DFT results

C(CH2CH3)CH2CHCHCHCH ring adsorbed on Mo(111) by rev-vdW-DF2 → closest C(ads)–Mo(surf) contact 2.27 Å, closest H(ads)–Mo(surf) contact 2.06 Å, maximum C-C bond length within the adsorbate 1.53 Å, C–H bond distance in the adsorbate 1.16 Å